{"formula": "beta-Ga₂O₃", "sg": "C2/m", "case": "Fe-for-Ga substitution next to a Zn-for-Ga substitution, charge 0, spin 2, on the Ga site with 4 O at a mean 1.84 Å and the Ga site with 6 O at a mean 2.00 Å, about C1 symmetry, nucleus: Fe with 6 O at 1.75 to 2.13 Å, part of the defect and with the most spin", "xc": "r2SCAN on HSE06 geometries", "remark": "transition-metal guests' couplings missed their lab check; the orbital term is left out, and may be large", "⁵⁷Fe isotropic HFC constant [MHz]": -14.8, "axial component T of the ⁵⁷Fe hyperfine tensor (A∥ = a_iso + 2T) [MHz]": -3.93}
{"formula": "GaN", "case": "Fe-for-Ga substitution next to a Li-for-Ga substitution, charge +1, spin 3, about Cs symmetry, nucleus: Fe with 4 N at 1.84 to 1.95 Å, part of the defect and with the most spin", "xc": "PBEsol on HSE06 geometries", "remark": "transition-metal guests' couplings missed their lab check; may be spin-contaminated; not a gapped ground state in this method; the orbital term is left out, and may be large", "⁵⁷Fe isotropic HFC constant [MHz]": -7.59, "axial component T of the ⁵⁷Fe hyperfine tensor (A∥ = a_iso + 2T) [MHz]": -1.45}